Computed values

[TASK on r²SCAN geometries] InAs (F-43m) with Mn on 3.12% of the In sites (5.6×10²⁰ cm⁻³), periodic array of neutral dopants, at the undoped r2SCAN+rVV10 lattice, no spin-orbit coupling (remark: not checked against measurements; one dopant per cell can't show mixed charge states): free holes per dopant = 1
[HSE06 on r²SCAN geometries] ZnSe (F-43m) with N replacing 3.12% of the Se atoms (6.9×10²⁰ cm⁻³), periodic dopants in charge state q = 0, undoped lattice parameters from r2SCAN, w/o SOC (remark: not checked against measurements): free holes per dopant = 1, calculated band gap of the pristine host = 2.381 eV